Simulation summary

Within transition-state theory on r2SCAN+rVV10, the reaction Mo(PhEt)* + H2 → MoH(PhEt·H)* on AlN(0001), with NH2 on three in four of the top Al atoms and NH3 on the rest, carrying the product of Mo(PhEt)2 → Mo(PhEt)* + PhEt (lateral cell area 1.00 nm², under 10 Pa of gas) (remark: not checked against measurements; a higher saddle may lie on the way; a lower path may exist; its electronic state is in doubt; the adsorbed and transition states count from slightly different forms of the surface; the path runs on past a lower product; the polar slab has an unscreened field; the precursor's own reaction is doubtful; the product can fall back, so it assumes a further step that takes 1 s; the reference surface relaxed to a lower form; with estimated vibrations) is found to have a base-10 logarithm of the per-site net rate in s⁻¹ at 150 °C, assuming no competing reactions of -18.0, a base-10 logarithm of the per-site net rate in s⁻¹ at 250 °C, assuming no competing reactions of -16.5, a base-10 logarithm of the per-site net rate in s⁻¹ at 350 °C, assuming no competing reactions of -15.5 and a base-10 logarithm of the per-site net rate in s⁻¹ at 450 °C, assuming no competing reactions of -14.7.

Within transition-state theory on rev-vdW-DF2//r2SCAN+rVV10, the reaction MoH2(C5H5)* + H2 → MoH3(C5H5)* + H* (with that H on an atom that held the fragment) on amorphous Si3N4 with 4.3 NH2 and 4.3 NH per nm², carrying the product of N-H* + MoCp2H2 → N-MoH2(C5H5)* + CpH (lateral cell area 1.16 nm², under 10 Pa of gas) (remark: not checked against measurements; includes a rearrangement of the surface; its edge-sharing tetrahedra may be unusually reactive; one patch of a glass that a learned potential made; the product can fall back, so it assumes a further step that takes 1 s; the slab has a lower form) is found to have a base-10 logarithm of the per-site net rate in s⁻¹ at 150 °C, assuming no competing reactions of -12.2, a base-10 logarithm of the per-site net rate in s⁻¹ at 250 °C, assuming no competing reactions of -11.9, a base-10 logarithm of the per-site net rate in s⁻¹ at 350 °C, assuming no competing reactions of -11.7 and a base-10 logarithm of the per-site net rate in s⁻¹ at 450 °C, assuming no competing reactions of -11.6.